DFT results

Compound & Space group & Theory & Remark & V/N [A^3/atom] \\
\hline
WRuCo$_4$ intermetallic & F$\bar{4}$3m & DFT-r2SCAN & doubtful & 12.0 \\
HfAu$_4$ intermetallic & I4/m & DFT-r2SCAN & - & 17.8 \\